Simulation summary

compound	space group	theory	color coordinate L*	CIE a*	colour coordinate b*	CIELAB chroma C*
PdAu3Ga3	C2/m	r²SCAN	85	0.00	3	3
orthorhombic ZrBeTe	Cmmm, orthorhombic	r2SCAN+rVV10	67	0.00	2	2
monoclinic Zn<sub>4</sub>PdRh	C2/m, monoclinic	r²SCAN	79	2	4	5
La2MgRh2	Immm	r²SCAN	74	2	-1	2
hexagonal NiCaAsH<sub>2</sub>	P6<sub>3</sub>/mmc, hexagonal	r²SCAN	69	-2	-6	7
monoclinic Al<sub>2</sub>Zn<sub>6</sub>Ag	C2/m, monoclinic	r²SCAN	87	-1	0.00	1
tetragonal Ag<sub>4</sub>YSr<sub>3</sub>	P4/mmm, tetragonal	r²SCAN	70	-7	-4	8
tetragonal Ga<sub>8</sub>Cu<sub>4</sub>Ca	I4/mmm, tetragonal	r²SCAN	89	0.00	2	2
rhombohedral CuNi<sub>2</sub>Ba	R-3m, rhombohedral	r²SCAN	78	1	5	5
orthorhombic AuRh<sub>2</sub>Mg<sub>5</sub>	Pbam, orthorhombic	r²SCAN	78	0.00	0.00	1
monoclinic Bi<sub>4</sub>HfYCa<sub>2</sub>	P2/m, monoclinic	r2SCAN+rVV10	66	7	6	9
monoclinic Y<sub>4</sub>CTeSe<sub>2</sub>	P2/m, monoclinic	r²SCAN	60	-7	7	10
tetragonal Ga<sub>2</sub>Pt<sub>9</sub>Nb	P4/mmm, tetragonal	r²SCAN	83	-2	0.00	2
tetragonal Hg<sub>4</sub>Na<sub>2</sub>K	I4/mmm, tetragonal	r²SCAN	57	42	-13	44
orthorhombic IrPdTe<sub>3</sub>	Cmc2<sub>1</sub>, orthorhombic	r²SCAN	72	0.00	-1	1
hexagonal Pd<sub>2</sub>MgYAs<sub>2</sub>	P6<sub>3</sub>/mmc, hexagonal	r²SCAN	66	2	-3	4